Simulation summary

| Crystal | Space group | Method | Rms displacement along one axis at 298 K (Sc) [Å] | Rms displacement along one axis at 298 K (Se) [Å] | Rms displacement along one axis at 298 K (S) [Å] |
|---|---|---|---|---|---|
| Sc2SeS2 | Immm | r2SCAN | 0.087 | 0.117 | 0.086 |